Calculated properties

formula & space group & case & method & remark & highest phonon wavenumber at q = 0 (without LO–TO splitting) [cm⁻¹] \\
\hline
Hf$_2$ZrS$_2$Se$_4$ & No. 12 & -3% biaxial strain in the (001) plane, other dimensions held & r2SCAN+D3(BJ) & without LO-TO splitting & 323 \\